Computed values

Calculations on Sc2TiPt2In3 (Amm2) with r2SCAN meta-GGA yield a states at Fermi level with spin-orbit coupling of 0.44 per eV per atom. With r2SCAN+rVV10, we obtain for monoclinic arsenic selenide an electrons per atom (filled shells, As 4s) of 1.8, a band centre from the valence band top (filled shells, As 4s) of -10.29 eV, an electrons per atom (filled shells, As 4p) of 2.9, an electrons per atom (filled shells, Se 4p) of 4.3 and a band centre from the valence band top (filled shells, Se 4p) of -2.50 eV. Calculations on C12H17KO (P21, monoclinic) with r2SCAN+rVV10 yield a volume of 9.3 Å³/atom. Calculations on NbMnRuSi (F-43m, cubic) with r2SCAN meta-GGA yield a computed band gap of 0.00 eV. Calculations on VRuPd (Cmc21, orthorhombic) with r2SCAN meta-GGA yield a formation energy of -0.21 eV/atom. Calculations on TaRh6Ir (P4/mmm, tetragonal) with r2SCAN meta-GGA yield a states at Fermi level with spin-orbit coupling of 1.00 per eV per atom and a cohesive energy with spin-orbit coupling of 5.96 eV/atom. Calculations on CaCoGa5 (P4/mmm, tetragonal) with r2SCAN meta-GGA yield a colour CIELAB (L*) of 83, a colour CIELAB (a*) of -4, a colour CIELAB (b*) of -3 and a colour CIELAB (C*) of 5. Calculations on BaCaPtSi3 (Fmmm, orthorhombic) with r2SCAN meta-GGA yield a states at Fermi level with spin-orbit coupling of 0.41 per eV per atom. Calculations on LaIrPdP2 (P4/nmm) with r2SCAN meta-GGA yield an interband ε2 (0.5 eV) of 40, an interband ε2 (0.75 eV) of 32, an interband ε2 (1 eV) of 19, an interband ε2 (1.25 eV) of 17, an interband ε2 (1.5 eV) of 14 and an interband ε2 (2 eV) of 9.4. Calculations on KNa2BO3 (Pmmn, orthorhombic) with r2SCAN meta-GGA yield an elastic constant (C11) of 148 GPa, an elastic constant (C12) of 33.4 GPa, an elastic constant (C13) of 9.3 GPa, an elastic constant (C22) of 79.6 GPa, an elastic constant (C23) of 36.9 GPa and an elastic constant (C33) of 106 GPa. Calculations on Sc3Au2Zn9 (Immm, orthorhombic) with r2SCAN meta-GGA yield a states at the Fermi level per eV per atom of its element (Sc 3d) of 1.15, a states at the Fermi level per eV per atom of its element (Au 5d) of 0.077 and a states at the Fermi level per eV per atom of its element (Zn 3d) of 0.010. Calculations on MgZn2Ga3 (R-3m, rhombohedral) with r2SCAN meta-GGA yield an absorption of a small sphere in water (400 to 700 nm) of 5.4 μm²/μm³ and an absorption of a small sphere in water (700 to 1350 nm) of 1.4 μm²/μm³.